DFT results

Y-Pt-Zn-In compound Y3Pt2ZnIn3 (space group #189) / r²SCAN / nearest-neighbour Zn–In distance: 2.76 angstrom / nearest-neighbour Pt–In distance: 2.89 angstrom / nearest-neighbour Y–Pt distance: 3.01 angstrom
RbHCl (space group #14) / r2SCAN+rVV10 / shortest H–H bond length: 0.75 angstrom / nearest-neighbour H–Cl distance: 2.79 angstrom / nearest-neighbour Rb–H distance: 2.99 angstrom
CsCuCrF6 (cesium copper chromium fluoride) (space group #74) / r2SCAN+U / nearest-neighbour Cu–F distance: 1.89 angstrom / nearest-neighbour Cr–F distance: 1.90 angstrom / nearest-neighbour Cs–F distance: 3.08 angstrom
Tl3BaMn2F9 (space group P-3m1) / r2SCAN+U / nearest-neighbour Mn–F distance: 2.05 angstrom / nearest-neighbour Ba–F distance: 2.56 angstrom / nearest-neighbour Tl–F distance: 2.76 angstrom